DFT results

According to DFT-HSE06, CsK2RhF6 (R3m) has a calculated least direct gap of 4.67 eV. At the DFT-PBE level, NaSr2IO6 (P21/c) shows a calculated least direct gap of 2.69 eV. According to r²SCAN+U, sodium lithium iron oxide (Na2Li3Fe5O10) (P-1) has a calculated least direct gap of 1.77 eV. According to DFT-HSE06, lead iridium sulfide (PbIr2S4) (Fd-3m) has a calculated least direct gap of 1.05 eV. At the r²SCAN+rVV10 level, potassium copper aluminum fluoride (K3Cu3AlF12) (R-3m) shows a calculated least direct gap of 0.76 eV. According to DFT-r2SCAN, rubidium copper oxide (Rb3CuO3) (Cmcm) has a calculated least direct gap of 0.88 eV. At the DFT-HSE06 level, rubidium titanium telluride (Rb4TiTe4) (I-42m) shows a calculated least direct gap of 2.30 eV. According to DFT-HSE06, BaIN2V (C2221) has a calculated least direct gap of 1.60 eV.